Simulation summary

AgCuPdO2 (I4/mmm, #139) | r²SCAN | site magnetic moment (max.) 0.33 Bohr magnetons | Js 0.00 T | spin polarization ratio at the Fermi energy (absolute value) 0.00 % | energy by which FM order is favored over the best competing order -10 meV per magnetic atom
Cu4VO4 (Immm) | r2SCAN+U | site magnetic moment (max.) 0.88 Bohr magnetons | Js 0.00 T | energy by which FM order is favored over the best competing order -27 meV per magnetic atom